First-principles data

Zn2MgSi3N6 (#157) by WC => ΔE_mix vs. P3m1 ZnSiN2 and P3m1 MgSiN2 -6.525 meV per atom